Computed values

[r²SCAN+rVV10] NH2/NH-terminated β-Si3N4(0001) (6.0 and 6.0 nm⁻², respectively), reaction N-H* + N-Ti(OiPr)3* → (N)2Ti(OiPr)2* + iPrOH (later ligand exchange; following N-H* + Ti(OiPr)4 → N-Ti(OiPr)3* + iPrOH; the grafted Ti is bonded to one NH of the surface), periodic cell with a 1.50 nm² cross section (remark: so low a frequency is only rough): saddle-point imaginary-mode frequency (lower bound) = 60 cm-1
[r²SCAN+rVV10] α-cristobalite SiO2(101) with a single-silanol surface concentration of 4.9 × 10¹⁴ cm⁻², reaction O-AlMe2* + tBuOH → O-AlMe(OtBu)* + CH4 (co-reactant's ligand exchange; following O-H* + AlMe3 → O-AlMe2* + CH4; the grafted Al is bonded to one O and one OH of the surface), periodic cell with a 1.63 nm² cross section: saddle-point imaginary-mode frequency (lower bound) = 1171 cm-1